First-principles data

WMoTe2S2 [P3m1, no. 156] by optB88-vdW → energy of mixing from WMoTe4 and WMoS4 in the P-6m2 structure 76.47 meV/atom